First-principles data

At the r2SCAN+rVV10 level, one Si atom on free-standing pristine monolayer 1H-WS2 (at the transition state for passing through) (remark: bonds of the sheet break open) shows a membrane deformation energy of 4.90 eV and a total spin magnetic moment of 0.00 μB.

According to transition-state theory with Eckart tunneling on PBE0-D3(BJ)//ωB97X-D3(BJ), the gas-phase reaction Si(OCH3)3(CH2CH2CH3) + Si(OH)(OSiH3)3 → Si(OH)(OCH3)2(CH2CH2CH3) + Si(OCH3)(OSiH3)3 (second reactant: a molecular model of a lone silanol; surface modeled: silica) (remark: not checked against measurements; one step's saddle wasn't found in DFT) has a common logarithm of the high-pressure limiting rate coefficient in cm³ molecule⁻¹ s⁻¹ at 100 °C of -28.7, a common logarithm of the high-pressure limiting rate coefficient in cm³ molecule⁻¹ s⁻¹ at 200 °C of -26.6, a common logarithm of the high-pressure limiting rate coefficient in cm³ molecule⁻¹ s⁻¹ at 300 °C of -25.3 and a common logarithm of the high-pressure limiting rate coefficient in cm³ molecule⁻¹ s⁻¹ at 400 °C of -24.2.

According to HSE06 hybrid DFT, Bi on Y's site in cubic Y2O3 (Ia-3) (on the Y site with 6 O neighbours at a mean 2.28 Å, net spin 0 μB at charge -2 and 1 μB at charge -3, in a metastable form at charge -3) (remark: one charge is never the lowest (negative U); one charge would lose its carrier to a band; the host also self-traps holes; such values missed their lab check) has an emission bandwidth at 0 K for hole capture by a center of charge -3 of 0.50 eV.

At the optB86b-vdW on r2SCAN geometries level, chromium diffusing by the vacancy mechanism in C1 W1 (P6̄m2) (on the W sublattice, in a pair with one W vacancy) (remark: not checked against measurements) shows an impurity–vacancy binding energy (positive if attractive) of 0.06 eV.

According to PBEsol ΔSCF on r2SCAN+rVV10 geometries, a Hf atom (bonded to 4 N, and to O and N of the surface) of intact adsorbed Hf(NMe2)4 on aminated m-HfO₂(001) (3.8 μ-NH₂ nm⁻², 3.8 μ-OH nm⁻²) (adsorbate coverage of 0.95 per nm²) (remark: its lab check passed, but had no case like this; the surface is metastable, as it has a lower form; at best metastable, as a reacted form is lower; less sure for a transition metal in a compound) has a Hf 4f7/2 BE shift from the substrate signal of -0.85 eV.

At the r2SCAN+rVV10 level, the reaction N(surface) + 2 H2O(g) → 2 O(surface) + NH3(g) + 1/2 H2(g) on originally bare ZrN(100) in which 1.2 N per nm² were replaced by 2 O apiece (0.84 nm^2 surface supercell) (remark: not checked against measurements) shows a mean energy change of the reaction on going from zero to this coverage of -1.91 eV.

At the rev-vdW-DF2 level, MoCl5 adsorbed on Mo(321) precovered with 10.8 H per nm² (1.11 nm² cell) (remark: this method missed its lab check on clean surfaces; it may split as it lands; an adsorbed state may be short-lived) shows a change in E_ads with respect to the pristine surface (positive = less strongly bound) of 1.60 eV.

According to rev-vdW-DF2, an ordered monolayer of the alcohol C8H18O (R-OH → RO* + H*, R = octyl, H* on a surface anion) on bare RuO2(110) (5.1 molecules per nm², 2 per cell) (remark: this kind of calculation missed its lab check; r2SCAN+rVV10's magnetism here may be an artefact; such changes were mostly too negative; protons moved, so the layer isn't quite the equation's product; without spin, though the layer may be magnetic) has a work function change upon coating of -1.41 eV.